Formula	Case	Method	Remark	Result
Ru(0001), with a full layer of H in fcc hollows	surface Ru atom (bonded to 3 H and 9 Ru, and to N of the adsorbate; 0.1 Å above the adsorbate-free surface's top heavy atom) beside intact adsorbed N2H4, coverage 0.99 per nm²	PBEsol ΔSCF on r²SCAN+rVV10 geometries	-	BE(Ru 3d5/2) relative to the Fermi edge with single-line experimental calibration 279.98 eV; ΔEB(Ru 3d5/2) relative to the substrate line -0.02 eV
clean RuAl(110)	surface Ru atom (bonded to 6 Al and 4 Ru, and to Si and Cl of the adsorbate; 0.2 Å above the adsorbate-free surface's top heavy atom; one of 2 alike) beside reacted SiMeCl3 (split into CH3Si (on Al and Ru) and 3 × Cl (on Al and Ru)), surface concentration Γ = 1.00 nm⁻²	RPBE ΔSCF on r²SCAN+rVV10 geometries	its lab check passed, but had no case like this; its calibration, in a metal, may not carry over; other products may be lower	BE(Ru 3d5/2) relative to the Fermi edge with single-line experimental calibration 279.13 eV